Calculated properties

| compound | space group | functional | result |
|---|---|---|---|
| Ce5Si4 | P4_12_12 | r²SCAN | average Bader volume of Ce 24.1 Å^3; average Bader volume of Si 28.8 Å^3 |
| Bi2In6Ba | P4/mmm | r2SCAN+rVV10 | average Bader volume of Ba 30.4 Å^3; average Bader volume of In 27.1 Å^3; average Bader volume of Bi 40.0 Å^3 |
| Y6Ni2Zn | Immm | r²SCAN | average Bader volume of Y 21.9 Å^3; average Bader volume of Ni 27.1 Å^3; average Bader volume of Zn 37.2 Å^3 |
| K2GeCl4F2 | C2/m | r²SCAN | average Bader volume of K 21.1 Å^3; average Bader volume of Ge 7.4 Å^3; average Bader volume of Cl 30.8 Å^3; average Bader volume of F 17.2 Å^3 |
| CoHf4Ge | I422 | r²SCAN | average Bader volume of Hf 18.0 Å^3; average Bader volume of Co 18.5 Å^3; average Bader volume of Ge 21.4 Å^3 |
| Y8Ge3AsS4 | R-3m | r²SCAN | average Bader volume of Y 15.7 Å^3; average Bader volume of Ge 33.4 Å^3; average Bader volume of As 32.7 Å^3; average Bader volume of S 29.3 Å^3 |
| VSc2B6 | P6/mmm | r²SCAN | average Bader volume of Sc 8.9 Å^3; average Bader volume of V 9.5 Å^3; average Bader volume of B 9.3 Å^3 |
| In3ZnPd4Ba2 | P-4m2 | r²SCAN | average Bader volume of Ba 26.6 Å^3; average Bader volume of Pd 25.2 Å^3; average Bader volume of Zn 18.4 Å^3; average Bader volume of In 22.5 Å^3 |
| ZnMgCaF6 | P-31c | r²SCAN | average Bader volume of Ca 12.0 Å^3; average Bader volume of Mg 4.4 Å^3; average Bader volume of Zn 8.5 Å^3; average Bader volume of F 14.9 Å^3 |
| Pu3NaK4O12 | C2/m | r2SCAN+U | average Bader volume of K 18.7 Å^3; average Bader volume of Na 8.6 Å^3; average Bader volume of Pu 13.5 Å^3; average Bader volume of O 15.6 Å^3 |
| Cu2YSi2 | P4/nmm | r²SCAN | average Bader volume of Y 14.9 Å^3; average Bader volume of Cu 14.5 Å^3; average Bader volume of Si 17.0 Å^3 |
| SnRu2Mg | Fm-3m | r²SCAN | average Bader volume of Mg 5.0 Å^3; average Bader volume of Ru 20.3 Å^3; average Bader volume of Sn 16.6 Å^3 |
| AgNi2Sc2 | P4/mbm | r²SCAN | average Bader volume of Sc 10.9 Å^3; average Bader volume of Ni 18.4 Å^3; average Bader volume of Ag 22.6 Å^3 |
| Pt6Ni2Co | P-1 | r²SCAN | average Bader volume of Co 9.9 Å^3; average Bader volume of Ni 10.2 Å^3; average Bader volume of Pt 16.0 Å^3 |
| Cs2NaCmCl6 | Fm-3m | r2SCAN+rVV10 | average Bader volume of Cs 39.5 Å^3; average Bader volume of Na 8.5 Å^3; average Bader volume of Cm 18.6 Å^3; average Bader volume of Cl 34.1 Å^3 |
| Na3NdB2O6 | P2_1/c | r²SCAN | average Bader volume of Na 8.6 Å^3; average Bader volume of Nd 16.0 Å^3; average Bader volume of B 1.8 Å^3; average Bader volume of O 16.9 Å^3 |